Crystal; Case; Functional; Result
a 6-atom Ta cluster on bare α-Al2O3(0001); lowest heaped or upright form; r2SCAN+rVV10; "minimum Ta–Ta distance within the cluster 2.46 Å; closest contact with a surface O atom 2.14 Å; sum of the Hirshfeld spin moments of the cluster atoms 2.3 Bohr magnetons; adhesion energy relative to the free cluster frozen in its supported geometry (positive = bound) 9.11 eV"
supported Ta_6 cluster on bare m-HfO2(-111); most stable 3D or vertical isomer; r2SCAN+rVV10; "minimum Ta–Ta distance within the cluster 2.54 Å; closest contact with a surface O atom 2.09 Å; sum of the Bader charges of the cluster atoms 1.78 e; sum of the Hirshfeld spin moments of the cluster atoms 0.1 Bohr magnetons; adhesion energy relative to the free cluster frozen in its supported geometry (positive = bound) 12.68 eV"